DFT results

Within HISS, Ga5AlP3N3 (P3m1) is found to have a calculated bandgap of 0.2 eV.